Computed values

Calculations on CrB-type YGe (+2.4% shear strain between [010] and [100]) with PBEsol yield a density of electronic states g(E) within roughly 0.2 eV on either side of the Fermi level of 0.494 states/eV per atom, a ⟨v_F⟩ of 4.612 10⁵ m/s, an E_strain of 2.149 meV/atom and a shear stress σ_s of 1.296 GPa.